Simulation summary

- tetragonal BaSrCd2Cr4O16 (space group P-4m2): PET-MAD-S 1.6 (machine-learned potential) (remark: doubtful: the cell and its end members may not have kept one structure) energy of mixing from SrCdCr2O8 and BaCdCr2O8 in the I-4m2 structure 3.622 meV/atom